Calculated properties

## SrTcO$_{3}$ (Imma)
DFT (r2SCAN) results
linear pressure coefficient of E$_{g}$: 5.9 meV/GPa
theoretical band gap volume deformation potential: -1.10 eV
theoretical direct band gap deformation potential ∂E$_{g}$,dir/∂ln V: -0.74 eV
d ln μ/d ln V of the magnetic moment μ: 0.51
bulk modulus (K): 188 GPa

## AgPtF5 (C2/c)
hybrid DFT (HSE06) results
theoretical E$_{g}$ (direct): 1.34 eV
theoretical band-gap energy (incl. SOC): 1.41 eV
theoretical E$_{g}$^dir (with SOC): 1.41 eV